Calculated properties

We ran r²SCAN on AgAl5S8 [C2/m] and found that its V/N is 17.8 Å3/atom.
When K3Pt4Ge2 [P-62m, #189] is calculated with r2SCAN+rVV10, the magnetic moment per atom is 0.00 μB per atom.
When FePtOsO6 [P312] is calculated with r2SCAN+U, the theoretical density is 9.21 g/cm^3.
We ran GGA-PBE on LaEr3CO4 [Cmc21, #36] (remark: 4f levels left out) and found that its calculated E_g is 0.06 eV.
When Ti4MoAs4 [I4/m] is calculated with r²SCAN, the magnetic moment per atom is 0.00 μB per atom.
When CoCrO(AsO4) [C2/c, #15] is calculated with HSE, the maximum local magnetic moment is 2.64 μ_B, the magnetization is 0.00 T and the energy change from FM to the most stable non-FM ordering is -11 meV per magnetic atom.
When Cs3K2Au5 [R-3m] is calculated with HSE, the calculated direct band gap is 1.73 eV.
We ran r2SCAN+rVV10 on PbCdIn2Te4 [C2, #5] and found that its theoretical density is 6.91 g/cm^3, its energy above the convex hull of competing phases is 50 meV per atom and its cohesive energy per atom is 2.89 eV/atom.
We ran GGA-PBE on Zr5GeSb3 [P63/mcm] (species: F2, start: crystal) and found that its exothermicity of the F2 uptake reaction is 8.62 eV per molecule and its first-step F2 uptake by mass is 19.8 %.
We ran r²SCAN on GdPt2Cd5 [Amm2, #38] (remark: the magnetic order is undecided) and found that its maximum local magnetic moment is 7.07 μ_B, its magnetization is 0.00 T, its abs((N_↑ − N_↓)/(N_↑ + N_↓)) at E_F is 0.0 % and its energy change from FM to the most stable non-FM ordering is -3 meV per magnetic atom.
We ran PBEsol+DMFT at 1200 K with a fixed double counting on Co7Ge [Im-3m] (double counting: fixed, kelvin: 1200) and found that its share of the density of states projected onto magnetic ions at the poorer gap edge in dynamical mean-field theory (0 if there is no gap or a wide band sets it) is 0.0 %.
When HoMgCu2Zn2 [P-4m2, #115] is calculated with the learned potential PET-OMat, at its own relaxed structure and not DFT's, the equilibrium volume predicted by a machine-learned interatomic potential is 16.62 Å3/atom, the formation energy of the structure optimised solely with a machine-learnt potential is -0.259 eV/atom and the energy relative to competing phases after MLIP-only relaxation is 25 meV per atom.